r2SCAN predicts that LiZrCu3Au in R3m has an enthalpy of formation of -0.2 eV atom⁻¹.
r2SCAN gives Sr2ZnNBi in P2_1/m an enthalpy of formation of -0.8 eV atom⁻¹.